Calculated properties

* amorphous InGaZnO4 (cooled at 270 K/ps), O atom (bonded to 1 In, 1 Ga and 1 Zn at 1.83 to 2.07 Å) (the higher in coupling of 2 such), defect-free, quenched sample 1: r2SCAN with semicore states (remark: such values missed their lab check; a learned potential made the glass; the sign means little, as η is near 1) ¹⁷O C_Q 4.88 MHz